Calculated properties

| Formula | System | Theory | Remark | NQCC C_Q for ¹⁷O [MHz] | Electric field gradient asymmetry parameter |
|---|---|---|---|---|---|
| a-InGaZnO4 (cooling rate 3 K/ps) | O atom (bonded to 1 In, 1 Ga and 1 Zn; 3.28 Å from the defect) at an O vacancy holding one H (charge -1; as H on metal; the missing O was bonded to 1 In, 1 Ga and 2 Zn; nearest metals Zn at 1.6 Å, Zn at 1.9 Å, Ga at 2.2 Å, In at 2.6 Å and Ga at 3.0 Å) | r2SCAN | such values missed their lab check; a learned potential made the glass; metals trap two of the electrons, and in HSE06 such forms are almost never as stable as charge +1 | 3.50 | 0.00 |